First-principles data

We ran LAK on r2SCAN geometries on an O atom (bonded to 2 In and 1 Ga; 2.76 Å from the defect) at an O vacancy holding two H (charge +2; as one H on metal and a hydroxyl; the missing O was bonded to 4 In; nearest metals In at 2.1 Å, In at 2.3 Å, In at 2.5 Å, In at 2.6 Å and Ga at 3.3 Å) in non-crystalline In–Ga–Zn oxide with [In]:[Ga]:[Zn] = 4:1:1 (remark: such values missed their lab check; a learned potential made the glass) and found that its ¹⁷O C_Q is 5.14 MHz.

When an O atom (bonded to 3 In and 1 Zn; 3.69 Å from the defect) at interstitial H (charge -1; as a hydroxyl; nearest metals Zn at 2.2 Å, Zn at 2.5 Å, Zn at 2.6 Å, In at 2.8 Å and In at 2.9 Å) in non-crystalline In-Zn oxide of metal composition In:Zn = 1:2 is calculated with LAK on r2SCAN geometries (remark: such values missed their lab check; a learned potential made the glass; it may ionize in a larger cell; metals trap two of the electrons, and in HSE06 such forms are almost never as stable as charge +1), the ¹⁷O C_Q is 3.39 MHz.